Crystal	System	Method	Remark	Result
missing O atom near the interface of a SiO2 film on Si(110)	in a-SiO2 0.7 Å from interface 1, at a site bound to 2 Si, Fermi energy at the Si valence-band edge, against the isolated O2 molecule	HISS	one site in one model; not checked against measurements	E^f (q = 0) 5.37 eV
SiH3SiH2SiH2(ads) on Si-terminated t-WSi2(112) (F precoverage = 14.5 nm⁻²)	supercell area of 1.24 nm²	RPBE//rev-vdW-DF2	the same calculation in rev-vdW-DF2 missed its lab check on clean surfaces; the surface itself rearranges; the layer rearranges into a higher form than its reference, and a lower one may exist; the layer has a lower arrangement that the search missed; may include a further rebuilding of the surface	ΔE_f [SiH4(g)/H2(g) reference] 1.07 eV; adsorption energy relative to that on the clean surface (positive = destabilized) 1.30 eV
ScBr adsorbate on a Sc/Si-terminated ScSi(010) slab (bulk axes c < a < b)	-	r2SCAN+rVV10//rev-vdW-DF2	the same calculation in rev-vdW-DF2 missed its lab check	formation energy relative to Sc(s), HBr(g) and H2(g) -2.03 eV
RuCl2 adsorbed on Ru/Si-terminated CsCl-type RuSi(110) precovered with 14.4 Si per nm²	0.97 nm² cell	RPBE//rev-vdW-DF2	the same calculation in rev-vdW-DF2 missed its lab check on clean surfaces; the surface itself rearranges; an adsorbed state may be short-lived	formation energy relative to Ru(s), HCl(g) and H2(g) -1.57 eV; adsorption energy relative to that on the clean surface (positive = destabilized) -1.24 eV
cyclic CCHCHCHCHCH adsorbed on Si-terminated Mo5Si3(110)	-	rev-vdW-DF2	this method missed its lab check	ΔE_f [CH4(g)/H2(g) reference] 6.07 eV
amorphous indium gallium oxide (In:Ga = 2:1 in atomic ratio) with interstitial chlorine	where at charge -1 it settles as chloride, Cl forming 2.49 Å and 2.86 Å bonds to In, Fermi level at the bottom of the conduction band, ½Cl2 as the reference state	DD-PBE0	a learned potential made the glass; not checked against measurements; one site in one model	defect formation energy E^f[X^q] for q = -1 -0.91 eV
substitutional nitrogen impurity (N_O) in an amorphous oxide of Ga and Zn in the atomic ratio 5:1	mean over 11 sites with 3 Ga around the defect's anion, Fermi level at the conduction band minimum, against ½N2 and ½O2	HSE06 hybrid DFT	a learned potential made the glass; not checked against measurements, and a related check on crystals missed; a single hole may be bound too weakly	defect formation energy E^f[X^q] for q = 0 4.61 eV
Rh adatom on its own (100) surface, Rh(100)	-	RPBE//rev-vdW-DF2	the same calculation in rev-vdW-DF2 missed its lab check	formation energy with solid elemental Rh as reference 0.67 eV
interstitial C near the interface of nitrided SiO2 on 4H-SiC(11-20)	5.3 Å into the amorphous SiO2 from interface 2, bonded to 1 O + 1 Si at charge +2, bonded to 1 O + 2 Si at charge -1, Fermi level at the VBM of 4H-SiC, against graphite	HSE06 hybrid DFT	one site in one model; includes a wider rearrangement of the stack; not checked against measurements	E^f (q = +2) 3.96 eV; E^f (q = +1) 4.41 eV; E^f (q = 0) 4.29 eV; E^f (q = -1) 7.72 eV
CHCHCHCHCO adsorbed on Pt(111)	-	rev-vdW-DF2	this method missed its lab check	formation energy relative to CH4(g), H2O(g) and H2(g) 5.01 eV
N on O's site near the interface of amorphous HfO2 on amorphous InGaZn4O7	0.8 Å into the amorphous InGaZn4O7 from interface 2, at a site bonded to 1 Hf + 1 In + 2 Zn, Fermi level at the VBM of amorphous InGaZn4O7, against N2 molecules and O2 molecules	HSE06 hybrid DFT	one site in one model; includes a wider rearrangement of the stack; not converged with the cell's size; not checked against measurements	E^f (q = +4) -4.45 eV; E^f (q = +3) -1.98 eV; E^f (q = +2) 0.10 eV
Ge on Si's site near the interface of pseudomorphic Si0.75Ge0.25 on Si(001)	3.4 Å into the Si from interface 1, at a site bonded to 4 Si, Fermi level at the VBM of Si0.75Ge0.25, against Ge and Si	r2SCAN meta-GGA	one site in one model; not checked against measurements	E^f (q = 0) 0.03 eV
In substituting for Al near the a-Al2O3/a-InGaZnO4 interface	2.0 Å into the amorphous Al2O3 from interface 2, at a site bonded to 4 O, Fermi level at the VBM of amorphous InGaZnO4, against tetragonal In and fcc Al	r2SCAN meta-GGA	one site in one model; not checked against measurements	E^f (q = 0) 4.84 eV
amorphous indium scandium oxide (In:Sc = 5:1 in atomic ratio) with interstitial hydrogen	average over sites, Fermi energy at the conduction band bottom, with respect to ½H2	HSE06 hybrid DFT	a learned potential made the glass; not checked against measurements	defect formation energy E^f[X^q] for q = +1 -0.85 eV; defect formation energy for q = -1, with only the hydride counted at q = -1 1.17 eV
interstitial O near the interface of amorphous Al2O3 on amorphous In3GaZn2O8	6.2 Å into the amorphous In3GaZn2O8 from interface 2, bonded to 1 In + 2 O at charge +2, bonded to 2 In + 1 Zn at charge -2, Fermi level at the VBM of amorphous In3GaZn2O8, against O2 molecules	HISS	one site in one model; the defect moves or rebonds away from this site; not converged with the cell's size; its depth differs with its charge; not checked against measurements	E^f (q = -2) 4.94 eV
oxygen interstitial near the heterointerface of an amorphous Al2O3 film on amorphous SiO2	a-SiO2, 0.1 Å from interface 2, bonding 1 Al + 1 O (charge +1) / 3 Al (charge -2), E_F = E_v of a-Al2O3, vs. the O2 molecule	HISS	one site in one model; not converged with the cell's size; not checked against measurements	E^f (q = +1) -1.22 eV